Calculated properties

We ran r2SCAN on the (010) surface of SrPt2InSb (space group P21/m) (9.0 Å film) and found that its near-Fermi-level density of states (DOS, window half-width ≈ 0.2 eV) is 0.467 states/eV per atom.

We ran HSE12 on FeCo6Pd (space group P3m1) and found that its calculated bandgap is 0.00 eV.

When Li2BaSiSSe3 (space group Cm) is calculated with LDA, the enthalpy of formation is -1.32 eV/atom.

We ran HSE12s on the (100) surface of MnNiCu2 (space group I4/mmm) (7.0 Å film) (remark: doubtful: it includes the strain energy of another functional's geometry) and found that its surface energy γ is 1.31 J/m².

We ran PET-OMat-S (machine-learned potential) on the (001) surface of V4SbSe8 (space group F-43m) (10.2 Å film) and found that its surface energy γ is 0.11 J/m².

We ran HSE06 on the NiCuAl2(1 1 0) surface (space group Fm-3m) (4.1 Å thick film) and found that its calculated bandgap is 0.00 eV.

When Ta substituting for Ti in Ti2IrCo (space group R-3m) (1 in 16) is calculated with PBEsol+DMFT, the largest local d moment surviving at long times in the paramagnet is 0.856 μ_B and the maximum short-time (τ = 0) d-shell moment is 1.601 μ_B.

When BiAs3Se3O4 (space group Amm2) is calculated with SevenNet-l3i5 (machine-learned potential), the highest Γ-point phonon frequency of the simulation cell is 458.1 1/cm.